{"compound": "Tl3CeSb2S6", "space_group": "C2/m", "method": "r²SCAN+rVV10", "site moments (Ce) [μB]": 0.99}
{"compound": "C15H14O2", "space_group": "P-1", "method": "r²SCAN+rVV10", "bulk modulus [GPa]": 12}